Simulation summary

crystal & system & functional & remark & binding energy per atom against isolated adatoms (positive if bound) [eV] & energy to detach one atom as an isolated adatom [eV] & energy per atom relative to the bulk metal [eV] & binding energy per atom against free atoms (positive if bound) [eV] & energy to split into adsorbed clusters of 4 and 2 atoms [eV] & energy to split into adsorbed clusters of 3 and 3 atoms [eV] \\
\hline
Cu6 cluster on Pt(111) & most stable configuration found, no reaction with the surface & PBEsol & the same calculation in r2SCAN+rVV10 missed its lab check & 0.29 & 0.41 & 0.19 & 3.88 & 0.70 & 0.62 \\